2H delafossite cuprous aluminate by HSEsol → calculated band gap 3.5 eV